Calculated properties

| crystal | system | functional | result |
|---|---|---|---|
| polar orthorhombic (Pca21) ZrO2 with Sr on 6.25% of the cation sites and Mo on 6.25% of the cation sites | stress-free, one quasi-random Zr28Sr2Mo2O64 cell | r²SCAN+rVV10 | cell volume per cation 34.46 Å^3; mean polar shift of the anions from ideal fluorite positions 0.265 Å |
| Gd-substituted Pbca Hf0.5Zr0.5O2 (antipolar orthorhombic), Gd/(all cations) = 6.25%, compensating O vacancy site fraction = 1.56% | lattice-matched to the polar phase's (111) plane under +2% biaxial strain, own minimum-energy orientation, cation disorder from a single Hf15Zr15Gd2O63 SQS | r²SCAN+rVV10 | cell volume per cation 34.49 Å^3; average biaxial film stress σf (compressive negative) 7.0 GPa |
| polar orthorhombic Hf0.5Zr0.5O2 with Ge substituting for 6.25% of the cations | (111) layer biaxially strained by -2%, one Hf15Zr15Ge2O64 quasirandom cell, no configurational averaging | r²SCAN+rVV10 | cell volume per cation 32.69 Å^3; mean polar shift of the anions from ideal fluorite positions 0.252 Å; average biaxial film stress σf (compressive negative) -8.3 GPa |
| tetragonal P42/nmc HfO2 with Ce substituting 6.25% of the cations | lattice-matched to the polar phase's (001) plane under -3% biaxial strain, own minimum-energy orientation, cation disorder from a single Hf30Ce2O64 SQS | r²SCAN+rVV10 | cell volume per cation 32.70 Å^3; average biaxial film stress σf (compressive negative) -9.4 GPa |